Calculated properties

Se_S (site 1 of 4) in ordered Ta0.75Nb0.25S2 (Pmm2, orthorhombic) (substituted fraction x = 1/16) was studied in optB88-vdW (remark: doubtful), where its density of states within about 0.4 eV of the Fermi level equals 0.627 states/eV per atom.